Relaxed structures from a DFT study of an N vacancy near the interface of Al2O3 on Al0.25Ga0.75N(0001)

They can include metastable forms and reference structures, such as a clean host or a free molecule. Learned potentials proposed many of the starting structures, and made any amorphous part.

A periodic cell (Al142Ga112H8N149O158, charge +3), relaxed in HSE06:
569
Lattice="11.037 11.47 0 -11.92 11.47 0 -0.3357 -0.4538 23.5157" pbc="T T T"
N -8.416 12.368 0.001
N 3.061 12.36 0.016
N -6.313 14.671 0.02
N 2.549 4.013 0.108
N -0.509 4.792 0.143
N -3.62 5.489 0.095
N 4.779 6.299 0.132
N 0.819 10.079 0.055
N -3.239 13.863 0.092
N 5.143 14.653 0.056
N 2.079 15.454 0.064
N 0.378 21.57 0.079
N 0.372 1.69 0.211
N -4.554 8.577 0.198
N 3.989 9.33 0.235
N -0.089 13.134 0.159
N 8.307 13.874 0.199
N 4.267 17.757 0.214
N 1.761 7.079 0.274
N -1.421 7.826 0.345
N 6.958 8.6 0.345
N -7.525 9.332 0.257
N -2.363 10.893 0.335
N 9.119 10.928 0.348
N -5.376 11.628 0.305
N 1.298 18.55 0.281
N 6.104 11.642 0.351
O -4.074 16.995 0.38
N -1.876 19.326 0.351
Al -6.743 12.94 0.716
Ga 1.738 13.641 0.714
Ga -9.721 13.662 0.722
Ga -1.441 14.454 0.664
Ga -4.601 15.168 0.722
Ga 6.925 15.191 0.724
Ga -7.588 15.948 0.741
Ga -0.979 3.009 0.79
Ga 1.241 5.257 0.817
Ga -1.894 5.987 0.84
Ga -4.936 6.748 0.799
Al 3.512 7.567 0.82
Ga -8.891 10.64 0.768
Ga 2.58 10.614 0.757
Ga -0.512 11.317 0.803
Al 4.74 12.936 0.752
Ga 3.876 15.938 0.771
Ga 0.787 16.718 0.754
Ga -2.288 17.496 0.824
Ga -0.945 22.826 0.826
Ga 6.492 6.79 0.887
Ga 0.374 8.339 0.861
Ga -2.809 9.052 0.925
Al -5.81 9.818 0.875
Al 5.657 9.871 0.93
Al -3.636 12.137 0.915
Al 7.852 12.202 0.921
Al 3.055 19.045 0.858
Ga -0.05 19.841 0.881
Ga 8.719 9.131 0.986
N -1.413 14.443 2.626
N -0.954 2.972 2.732
N 4.327 4.501 2.705
N -4.957 6.794 2.748
N 3.414 7.559 2.713
N -8.92 10.673 2.724
N 2.557 10.666 2.711
N -0.53 11.367 2.738
N -6.741 12.869 2.659
N 4.728 12.869 2.684
N -9.756 13.645 2.696
N 1.706 13.637 2.679
N -4.515 15.19 2.685
N 6.955 15.196 2.708
N 3.864 15.958 2.721
N 0.782 16.763 2.702
N 2.957 19.029 2.737
N 1.249 5.305 2.764
N -1.862 6.009 2.785
N 6.519 6.805 2.795
N 0.401 8.307 2.796
N -2.752 9.08 2.83
N -5.815 9.889 2.753
N 5.658 9.902 2.79
N 10.955 11.376 2.762
N -3.676 12.149 2.764
N 7.804 12.154 2.79
N -2.287 17.483 2.754
N -0.042 19.781 2.804
N 8.741 9.097 2.873
Ga 2.559 3.979 3.344
Al -5.423 11.651 3.346
Al -8.471 12.406 3.338
Al 2.999 12.4 3.338
Ga -0.083 13.167 3.332
Ga -6.287 14.665 3.322
Ga 5.193 14.669 3.335
Ga 2.102 15.441 3.334
Ga 0.379 1.704 3.37
Ga -0.518 4.749 3.4
Ga -3.644 5.503 3.377
Ga 4.74 6.281 3.383
Al 1.693 7.046 3.376
Ga -1.4 7.8 3.399
Ga -4.527 8.572 3.421
Ga 6.957 8.595 3.446
Ga -7.61 9.365 3.357
Ga 3.862 9.362 3.365
Ga 0.813 10.115 3.399
Ga -2.308 10.877 3.403
Ga 9.177 10.908 3.433
Al 6.062 11.667 3.371
Ga -3.176 13.942 3.351
Ga 8.299 13.952 3.377
Ga -0.967 16.2 3.373
Ga -4.075 16.969 3.362
Ga 4.31 17.751 3.361
Al 1.243 18.507 3.368
Ga -1.833 19.276 3.415
Ga 0.377 21.595 3.411
N -5.397 11.649 5.239
N 0.32 1.723 5.321
N -2.693 2.48 5.329
N 2.551 3.978 5.294
N -3.666 5.545 5.324
N -6.686 6.311 5.312
N 4.792 6.314 5.324
N 1.671 7.038 5.273
N -1.438 7.838 5.342
N -7.639 9.384 5.302
N 3.837 9.387 5.307
N -10.649 10.126 5.349
N 0.826 10.13 5.34
N -2.304 10.837 5.346
N 6.079 11.655 5.261
N -8.51 12.368 5.252
N 2.959 12.369 5.252
N -0.134 13.193 5.288
N -3.131 13.944 5.298
N -6.273 14.685 5.272
N 5.199 14.687 5.286
N 2.097 15.446 5.282
N -0.99 16.167 5.323
N -4.101 17.012 5.306
N 1.223 18.494 5.263
N -1.878 19.302 5.349
N -0.544 4.709 5.352
N -4.49 8.56 5.364
N 6.991 8.567 5.38
N 9.179 10.846 5.37
Ga 2.103 2.195 5.949
Ga -4.065 3.735 5.928
Ga 4.321 4.503 5.899
Ga -1.87 6.026 5.931
Al -4.949 6.804 5.918
Al 6.533 6.805 5.912
Ga -8.05 7.578 5.917
Ga 3.427 7.584 5.929
Ga 0.352 8.328 5.941
Al -2.742 9.083 5.937
Al 8.741 9.089 5.944
Ga -5.846 9.867 5.918
Ga 5.628 9.875 5.928
Al -8.923 10.634 5.928
Al 2.549 10.635 5.93
Ga -3.633 12.147 5.924
Ga 7.845 12.157 5.942
Ga -6.742 12.899 5.902
Ga 4.728 12.904 5.911
Ga 1.649 13.663 5.94
Al -1.414 14.422 5.944
Ga -4.502 15.199 5.912
Ga 3.872 15.976 5.895
Ga 0.782 16.719 5.95
Ga -2.309 17.489 5.925
Ga -0.083 19.795 5.942
Ga -0.08 -0.077 5.976
Al -0.969 2.96 5.957
Ga 1.23 5.256 5.953
Ga -0.529 11.391 5.961
N 4.272 4.494 7.834
N -4.949 6.806 7.803
N 6.535 6.805 7.793
N -2.725 9.101 7.831
N 8.758 9.102 7.833
N -8.91 10.609 7.825
N 2.565 10.612 7.829
N -6.759 12.915 7.85
N 3.821 15.965 7.835
N -0.052 -0.049 7.928
N 2.062 2.229 7.923
N -0.978 2.907 7.865
N -4.044 3.702 7.877
N 1.255 5.228 7.926
N -1.859 6.014 7.869
N -8.049 7.62 7.868
N 3.432 7.626 7.875
N 0.351 8.319 7.889
N -5.893 9.877 7.862
N 5.583 9.879 7.871
N -0.498 11.422 7.919
N -3.634 12.177 7.88
N 7.842 12.18 7.894
N 4.713 12.919 7.859
N 1.611 13.7 7.919
N -1.422 14.372 7.851
N -4.481 15.165 7.859
N 0.808 16.694 7.922
N -2.298 17.477 7.861
N -0.086 19.784 7.887
Ga -6.723 6.297 8.416
Ga 4.758 6.299 8.408
Ga -4.517 8.618 8.437
Ga 6.964 8.618 8.429
Ga -6.291 14.702 8.437
Ga 5.183 14.71 8.443
Al 0.334 1.694 8.544
Al -2.729 2.454 8.465
Al 2.572 3.971 8.48
Ga -0.568 4.72 8.507
Ga -3.637 5.525 8.469
Ga 1.678 7.053 8.51
Ga -1.419 7.795 8.506
Al -7.622 9.378 8.466
Al 3.853 9.382 8.473
Ga -10.665 10.095 8.536
Ga 0.809 10.097 8.54
Ga -2.283 10.887 8.499
Ga 9.197 10.893 8.5
Ga -5.418 11.662 8.499
Ga 6.058 11.668 8.504
Ga -8.523 12.392 8.509
Ga 2.949 12.396 8.511
Al -0.113 13.16 8.545
Al -3.171 13.918 8.457
Al 2.126 15.44 8.484
Ga -1.01 16.182 8.499
Ga -4.081 16.987 8.451
Ga 1.238 18.518 8.51
Ga -1.858 19.265 8.494
N -2.704 2.475 10.347
N -6.715 6.277 10.337
N 4.768 6.28 10.326
N -3.146 13.944 10.34
N 2.649 3.981 10.39
N -3.669 5.539 10.416
N -4.541 8.698 10.371
N 6.944 8.696 10.362
N -7.627 9.413 10.363
N 3.85 9.418 10.372
N -2.265 10.887 10.448
N 9.215 10.892 10.445
N -6.316 14.737 10.372
N 5.158 14.746 10.38
N 2.2 15.452 10.402
N -4.115 17.002 10.395
N -1.858 19.233 10.441
N 0.305 1.687 10.495
N -0.602 4.701 10.478
N 1.69 7.028 10.483
N -1.416 7.764 10.454
N -10.632 10.043 10.502
N 0.851 10.049 10.51
N -5.458 11.676 10.462
N 6.017 11.68 10.465
N -8.554 12.36 10.479
N 2.92 12.369 10.484
N -0.143 13.156 10.503
N -1.048 16.163 10.468
N 1.248 18.491 10.488
Ga -4.075 3.72 10.916
Ga 1.233 5.2 10.894
Ga 6.504 6.864 10.934
Ga -4.518 15.186 10.911
Ga 0.782 16.666 10.904
Al -1.023 2.936 11.041
Al 4.38 4.561 10.969
Ga -4.977 6.866 10.951
Ga -7.986 7.598 10.966
Ga 3.492 7.594 10.96
Ga -2.733 9.109 10.993
Ga 8.751 9.115 10.976
Al -5.886 9.906 10.979
Al 5.6 9.906 10.965
Ga -6.799 12.981 11.022
Ga 4.68 12.988 11.021
Al -1.471 14.402 11.046
Al 3.935 16.033 10.988
Ga 2.086 2.231 11.062
Ga 0.34 8.256 11.141
Al -8.928 10.6 11.106
Al 2.553 10.61 11.113
Ga -3.641 12.161 11.05
Ga 7.839 12.165 11.055
Ga 1.635 13.703 11.07
Ga -2.384 17.479 11.113
Ga -0.103 19.725 11.134
Ga -1.941 6.012 11.163
Ga -11.977 11.297 11.168
Ga -0.504 11.287 11.183
H -3.6 12.214 12.591
H 7.875 12.19 12.595
O 1.152 4.99 12.728
O -4.886 7.34 12.719
O 6.607 7.344 12.703
O -6.144 9.902 12.721
O 5.36 9.883 12.709
O 6.889 14.842 12.75
O -7.193 16.222 12.733
O 0.644 16.447 12.739
O -7.608 7.485 12.77
O 3.87 7.457 12.764
O -2.413 8.963 12.82
O -7.187 13.489 12.844
O 4.291 13.496 12.844
O -4.586 14.859 12.754
O 4.269 16.223 12.765
O -2.839 20.451 12.809
O -1.077 2.976 12.87
O -8.895 10.777 12.904
O 2.609 10.826 12.923
O -1.534 14.444 12.886
O -2.939 17.585 12.946
O 1.873 2.424 12.989
O -2.479 6.115 13.001
O -0.239 10.736 13.001
O 1.418 13.899 13.017
O -0.223 19.351 13.049
O -0.683 22.22 12.987
O 0.235 7.884 13.053
Al -3.327 7.645 13.541
Al -3.761 19.143 13.513
Al -6.244 14.855 13.607
Al 5.244 14.858 13.62
Al -2.724 2.848 13.745
Al 0.512 3.55 13.658
Al -6.158 8.29 13.683
Al 5.315 8.258 13.655
Al 0.051 15.003 13.682
Al 3.971 6.009 13.785
Al 0.828 6.375 13.786
Al -7.319 10.722 13.815
Al 4.202 10.708 13.792
Al -3.185 14.307 13.758
Al 3.541 17.519 13.788
Al 0.36 17.843 13.79
Al -0.906 9.19 13.929
Al -1.326 20.711 13.901
Al -8.598 13.635 13.983
Al 2.887 13.621 13.978
Al -10.338 11.165 14.192
Al 1.146 11.159 14.194
O -0.377 5.376 14.608
O -3.243 12.741 14.628
O 8.235 12.742 14.626
O -0.852 16.857 14.646
O 1.948 17.629 14.63
O 2.402 6.176 14.657
O -4.515 8.546 14.747
O 6.971 8.542 14.747
Al -2.636 17.133 14.659
Al -2.157 5.705 14.779
O 4.24 9.281 14.819
O -6.393 11.862 14.804
O 5.067 11.867 14.804
O -7.772 15.017 14.838
O 5.119 6.738 14.876
O -6.391 6.774 14.916
O -7.234 9.301 14.858
O 3.696 14.963 14.876
O -2.363 19.01 14.942
O -1.89 7.605 14.985
O -8.838 12.152 14.983
O 0.425 0.793 15.074
O -2.454 3.953 15.053
O 0.772 9.668 15.139
O -1.995 10.182 15.116
O 9.463 10.171 15.132
O 2.604 12.213 15.055
O -0.018 12.268 15.071
O -5.241 14.366 15.069
O 6.246 14.385 15.072
O -2.903 15.42 15.077
O 0.271 21.119 15.128
Al -1.773 11.9 15.237
Al 9.712 11.907 15.265
O 0.827 3.353 15.396
Al -4.893 12.536 15.423
Al 6.574 12.567 15.406
O -3.962 5.847 15.526
O 0.305 14.829 15.463
O -4.363 17.301 15.561
Al -3.469 9.519 15.822
Al 7.963 9.558 15.834
Al -4.977 7.228 15.996
Al 6.494 7.204 15.956
Al -3.983 4.139 16.171
Al -4.478 15.579 16.181
Al -0.134 4.741 16.323
Al -7.423 12.208 16.333
Al 4.03 12.245 16.343
Al 2.344 6.337 16.425
O -4.221 10.984 16.377
O 7.231 11.016 16.407
Al -0.583 16.238 16.369
Al 1.918 17.828 16.392
Al 0.529 1.935 16.547
Al -7.447 9.023 16.543
Al 4.007 9.038 16.496
Al 0.057 13.379 16.524
Al -7.569 15.317 16.594
Al 3.881 15.318 16.607
O -8.968 8.102 16.72
O 2.513 8.095 16.747
Al -2.298 18.966 16.739
O -1.186 1.275 16.787
O -1.743 5.704 16.839
Al 0.994 9.114 16.779
O -1.628 12.759 16.762
Al 0.534 20.561 16.768
O 0.737 6.123 16.891
Al -1.828 7.481 16.884
O 0.306 17.629 16.861
O -3.489 8.17 16.982
O -5.778 12.782 17.027
O 5.674 12.83 17.005
O -2.144 17.222 17.04
O -3.917 19.649 16.988
O 5.3 7.963 17.145
O -8.132 13.715 17.081
O -6.172 7.938 17.219
O 3.347 13.732 17.235
O 5.471 15.884 17.227
O 3.276 5.115 17.296
O -0.656 8.769 17.306
O -7.526 10.651 17.292
O 3.932 10.658 17.259
O -6.001 15.872 17.254
O 2.803 16.595 17.29
O -1.122 20.153 17.342
O -0.235 3.408 17.543
O -3.492 14.992 17.65
O -3.01 3.712 17.669
O -0.757 14.985 17.705
Al -1.881 2.398 17.941
Al -4.801 11.688 17.898
Al 6.693 11.806 17.906
O -10.416 12.818 17.998
Al -2.354 13.717 17.999
O 0.777 12.903 18.171
O -9.924 9.818 18.337
O 1.586 9.833 18.369
Al -2.774 16.377 18.451
Al -2.39 5.252 18.555
O 8.024 12.583 18.65
O -3.46 12.449 18.658
Al -8.727 13.695 18.742
Al 5.039 7.629 18.843
O -1.725 7.158 18.893
Al -6.426 7.563 18.934
Al -1.21 9.114 18.997
Al 3.126 13.757 18.998
Al 5.508 16.039 19.036
Al -1.666 20.731 18.993
O -5.588 10.642 19.077
O 5.835 10.789 19.083
Al -10.409 11.393 19.087
Al 1.05 11.377 19.145
Al -6.09 16.064 19.131
O -4.368 16.923 19.134
O -1.101 22.43 19.134
O 2.069 3.604 19.199
Al 2.919 5.213 19.227
O -2.798 9.943 19.24
Al -7.41 10.563 19.203
Al 4.022 10.588 19.156
O -0.645 10.853 19.233
Al 0.075 14.367 19.213
O 1.829 15.007 19.233
Al 2.457 16.72 19.223
O -2.327 18.888 19.212
Al 0.256 3.381 19.331
O 4.634 6.005 19.288
O 1.699 6.57 19.347
O -7.751 8.715 19.257
O 3.764 8.757 19.259
O 8.643 10.067 19.326
O 4.202 17.361 19.295
O 2.914 12.008 19.411
O -7.224 14.673 19.422
O 1.179 18.038 19.366
O -0.952 2.091 19.485
O -0.834 4.86 19.479
O 6.606 8.094 19.54
Al 1.958 8.362 19.522
O -8.535 11.997 19.455
Al 1.5 19.862 19.524
O -3.922 5.135 19.594
Al -2.12 11.73 19.579
Al 9.392 11.902 19.577
O -1.458 13.464 19.558
O 4.571 14.622 19.601
Al -0.16 6.562 19.699
Al -4.386 9.537 19.713
Al -3.946 18.482 19.734
O -4.997 7.95 19.811
Al 7.03 9.786 19.806
O -1.591 16.433 19.798
Al -0.654 18.163 19.752
O 0.16 8.422 19.979
O -0.3 19.981 19.951
O 1.154 11.128 21.035
O -10.342 11.152 21.005
O -5.336 13.341 21.09
O 0.179 14.954 21.079
O 0.548 3.534 21.219
O 3.06 5.07 21.155
O -7.501 10.533 21.178
O 3.983 10.551 21.162
O -6.143 16.096 21.156
O 2.603 16.531 21.163
O -9.426 8.601 21.349
O 2.099 8.586 21.338
O -2.713 11.838 21.298
O 8.865 12.021 21.315
O 6.319 13.415 21.31
Al -6.739 14.369 21.29
O -8.513 13.694 21.419
O 3.031 13.657 21.364
O -2.528 3.771 21.504
Al -3.871 5.044 21.545
O -0.636 6.263 21.468
O -4.278 9.627 21.493
Al -8.731 11.868 21.524
Al 4.882 14.328 21.509
O 5.372 16.163 21.477
O -0.912 17.929 21.545
O -3.835 18.638 21.493
O -3.452 6.83 21.627
O -6.669 7.553 21.607
O 4.972 7.616 21.557
O -1.441 9.127 21.632
Al 0.501 9.487 21.626
O 7.148 9.736 21.557
Al 2.755 11.834 21.579
Al -1.061 16.117 21.562
Al 0.066 21.035 21.644
Al 2.247 3.584 21.734
Al 4.575 5.791 21.742
Al 1.861 15.01 21.694
O -1.859 20.755 21.655
Al -0.87 4.455 21.753
Al -4.868 7.949 21.768
Al -3.902 13.001 21.849
Al 7.932 13.522 21.829
Al -7.805 8.929 21.906
Al 3.717 8.937 21.883
Al 4.028 17.281 21.865
Al -1.834 7.406 22.038
Al 6.642 8.093 22.047
Al -2.739 10.243 22.05
Al 8.744 10.432 22.045
Al -2.188 19.041 22.067
H 0.021 1.221 22.707
H -0.401 12.631 22.657
H 1.384 6.635 22.771
H -5.736 11.089 22.799
H 5.801 11.181 22.844
H 0.941 18.174 22.781
N -1.383 15.804 23.431
